BaPdGe3 (I4mm) by r²SCAN => net magnetic moment 0.00 μB per atom
SrWN3 (C2/m) by HSE => calculated least direct gap 0.72 eV
MgCu2-type SrAl2 (Fd-3m), (211) surface by r²SCAN => surface energy 0.84 J/m²
spinel cadmium indium oxide by the RPA on formation and cohesion (on r2SCAN's orbitals) => cohesive energy by the RPA 3.97 eV per atom